Calculated properties

[DFT (PBEsol)] AgCrS2 (space group R3m), non-spin-polarized: energy relative to the ferromagnetic start = 544.4 meV per Cr atom
[PET-OMat-S (machine-learned potential)] VMnB8 (space group P2/m): bulk modulus = 248 GPa
[MACE-MPA-0+D3(BJ) (machine-learned potential)] Ba2SrTi3O9 (space group P3m1): shear modulus (Hill average) = 67.24 GPa, Young's modulus (Hill average) = 171.4 GPa, elastic constant C11 = 272.4 GPa, elastic constant C12 = 80.52 GPa, elastic constant C13 = 46.37 GPa, elastic constant C33 = 253.2 GPa
[DFT (r2SCAN)] TaCu5 (space group P6322): energy of formation = 0.18 eV per atom